Calculated properties

## hexagonal CaMgSbH in P6̄m2, No. 187
TM results
remark: doubtful
m_h* (harmonic average over directions): 0.315 mₑ

## tetragonal Hf₂Cu₃ in P4/nmm, No. 129
SevenNet-0 (machine-learned potential) results
V/N: 16.0 Å^3/atom

## HfVSe4 in P-3m1, 1 + 1 superlattice
rev-vdW-DF2 results
net spin moment: 0.18 μB per atom

## tetragonal Nb₄Cr₂IrRh in P4/mmm, No. 123, 2:2 superlattice
MACE-MPA-0 (machine-learned potential) results
formation energy from the elements: -0.20 eV/atom